At the optB88-vdW level, GaBP₂ in #115 (fixed GaBAs₂ cell) shows a shear modulus (Hill average) of 59.88 GPa, a Young's modulus (Hill average) of 128.6 GPa, an elastic constant C11 of 131.6 GPa, an elastic constant C12 of 1.84 GPa and an elastic constant C13 of 13.48 GPa.
According to rev-vdW-DF2, TiSnBr₆ in #12 (fixed SnZrBr₆ cell) has a shear modulus (Hill average) of 7.84 GPa, a Young's modulus (Hill average) of 19.38 GPa and a Poisson's ratio (Hill average) of 0.236.
At the PBEsol level, VSr₂O₃ in #12 shows a shear modulus (Hill average) of 75.18 GPa, a Young's modulus (Hill average) of 187.1 GPa, a largest spin moment on one atom of 2.131 μB, a Poisson's ratio (Hill average) of 0.244, a longitudinal speed of sound in a polycrystal of 6.319 km/s and a transverse speed of sound in a polycrystal of 3.676 km/s.
At the PET-OMAD-S (machine-learned potential) level, Na3TaSe4 in I-42m shows a shear modulus (Hill average) of 2.06 GPa, a Young's modulus (Hill average) of 5.96 GPa, an elastic constant C11 of 22.33 GPa, an elastic constant C12 of 18.78 GPa, an elastic constant C13 of 18.23 GPa and an elastic constant C33 of 22.39 GPa.
At the SevenNet-l3i5 (machine-learned potential) level, Mn₈Ir in #139 (fixed IrNi₈ cell) shows a shear modulus (Hill average) of 86.36 GPa, a Young's modulus (Hill average) of 238.7 GPa, an elastic constant C11 of 494.0 GPa, an elastic constant C12 of 168.4 GPa, an elastic constant C13 of 323.5 GPa and an elastic constant C33 of 465.9 GPa.
At the SevenNet-l3i5 (machine-learned potential) level, AuYOTe in #67 shows a shear modulus (Hill average) of 24.70 GPa, a Young's modulus (Hill average) of 66.36 GPa, a Poisson's ratio (Hill average) of 0.343, a longitudinal speed of sound in a polycrystal of 3.528 km/s, a transverse speed of sound in a polycrystal of 1.723 km/s and an elastic Debye temperature of 207.5 K.
At the PET-OMat-S (machine-learned potential) level, Cu₃W in #71 shows a shear modulus (Hill average) of 50.61 GPa, a Young's modulus (Hill average) of 139.4 GPa, a Poisson's ratio (Hill average) of 0.378, a longitudinal speed of sound in a polycrystal of 4.617 km/s, a transverse speed of sound in a polycrystal of 2.046 km/s and an elastic Debye temperature of 293.4 K.
At the PBEsol level, TiOF₂ in #65 (fixed NbOF₂ cell) shows a shear modulus (Hill average) of 60.20 GPa, a Young's modulus (Hill average) of 142.6 GPa, a longitudinal speed of sound in a polycrystal of 7.633 km/s, a transverse speed of sound in a polycrystal of 4.746 km/s and an elastic Debye temperature of 620.4 K.